Calculated properties

compound; symmetry; method; elastic Debye temperature [K]
Al3NAs2; I-4m2; r2SCAN; 488.0